Simulation summary

Calculations on the reaction O-SnMe3* + H2O → O-SnMe2(OH)* + CH4 (co-reactant's ligand exchange; following O-H* + SnMe4 → O-SnMe3* + CH4; the grafted Sn is bonded to one O of the surface) on β-Ga2O3(010), hydroxylated, terminal OH 5.8 nm⁻², bridging OH 5.8 nm⁻² (1.37 nm² cell) with RPBE//r2SCAN+rVV10 (remark: not checked against measurements) yield an adsorption energy of the reactant before it reacts (negative values mean binding) of -0.16 eV, an energy of reaction between isolated reactants and isolated products of -0.72 eV, a best-site reaction energy including product desorption, from separated reactants to separated products (best of the sites found) of -0.55 eV, a pre-desorption reaction energy, from separated reactants to adsorbed products of -0.60 eV and a desorption energy of the gaseous product of -0.12 eV.
Calculations on the gas-phase DI process e⁻ + TaF5(NH3) → 2e⁻ + TaF5⁺ + NH3 with CCSD(T)//ωB97X-D3(BJ) (remark: not checked against measurements) yield a 0 K thermochemical limit for the reaction of 14.76 eV.
Calculations on gaseous NiH(dmap) (name: (1-dimethylamino-2-propoxo)hydridonickel) with G0W0@ωB97X-D3(BJ)//ωB97X-D3(BJ) (remark: not checked against measurements) yield a binding energy of the occupied level numbered 37 from the HOMO, degenerate sets counted once of 19.0 eV, a binding energy of the occupied level numbered 38 from the HOMO, degenerate sets counted once of 20.7 eV, a binding energy of the occupied level numbered 39 from the HOMO, degenerate sets counted once of 22.9 eV, a binding energy of the occupied level numbered 40 from the HOMO, degenerate sets counted once of 23.7 eV, a binding energy of the occupied level numbered 41 from the HOMO, degenerate sets counted once of 24.2 eV and a binding energy of the occupied level numbered 42 from the HOMO, degenerate sets counted once of 29.0 eV.
With one-shot HSE06 on r2SCAN+rVV10 orbitals and geometries, we obtain for a suspended 6-cation-layer-thick TiO2 membrane cut parallel to the (101) plane of anatase (I41/amd) (2×1 cell, bare, doped with 1 Mg for Ti and 1 O vacancy per 39 Å² cell, dopants in the middle layers) (remark: not checked against measurements; one-shot gaps come out too wide in this compound; the k-mesh can miss a band edge) an electron affinity E_ea of the termination with the higher vacuum energy of 4.17 eV, an electron affinity relative to the lower of the film's two vacuum levels of 4.10 eV and a calculated band gap (counting any surface states) of 4.31 eV.
With harmonic transition-state theory on r2SCAN+rVV10//rev-vdW-DF2, we obtain for SiF3CH3(ads) → SiF2CH3(ads) + F(ads) on Ti5Si3(0001) with mixed Si/Ti termination (remark: the same calculation in rev-vdW-DF2 missed its lab check on barriers; run without spin, with rev-vdW-DF2's change with spin added; the program warned about an electronic state) a log₁₀ of the forward rate constant k_f (s⁻¹) at 200 °C of 11.8, a log₁₀ of the forward rate constant k_f (s⁻¹) at 300 °C of 12.0, a log₁₀ of the forward rate constant k_f (s⁻¹) at 400 °C of 12.1, a log10 of the reverse reaction rate per site in s⁻¹ at unit coverages and 300 °C of -2.0 and a log₁₀ of the surface reaction probability per collision from the gas phase at 300 °C of 0.0.
Calculations on In migration by the vacancy mechanism in VN in P-6m2 (on V's site, paired with a vacancy of V) with RPBE on r2SCAN geometries (remark: the same calculation in r2SCAN missed its lab check; a structure wasn't relaxed in its final electronic state) yield an E_a for diffusion at constant c_v of 1.80 eV.
Calculations on a short-circuited TiN(111)/Al0.67Sc0.33N(0001)/TiN(111) capacitor with a wurtzite film and Ti-terminated electrodes (8 cation planes thick, ordered alloy with zigzag chains of the rarer cation, rock-salt TiN strained to fit the film, single domain, with 1/3 O added for each outermost cation at its top interface, polarized away from the top interface) with r2SCAN+rVV10 (remark: not checked against measurements; the electrode is strained by up to 5.6%; an interface reacted; sensitive to spin; carriers spilled into the film in r2SCAN+rVV10, so barriers and fields reflect a pinned band edge, not the interface) yield an electric displacement field at the center of the film of 122.6 μC/cm².
Calculations on atomic I adsorbed on Si-terminated CoSi2(111) precovered with 1.3 iPr-amd per nm² (1.49 nm² cell, iPr-amd: N,N'-diisopropylacetamidinate) with r2SCAN+rVV10//rev-vdW-DF2 (remark: the same calculation in rev-vdW-DF2 missed its lab check on clean surfaces) yield a binding energy to the surface (negative if bound) of -2.72 eV.